DFT results

[r2SCAN-D4//PBE0-D3(BJ)] the gas-phase reaction Al(N(CH3)2)2(EtCp) → Al(cyclo[C(CHCH3)CHCHCHCH])(N(CH3)2) + HN(CH3)2 (remark: not checked against measurements): reaction enthalpy at 298 K = 228.7 kJ/mol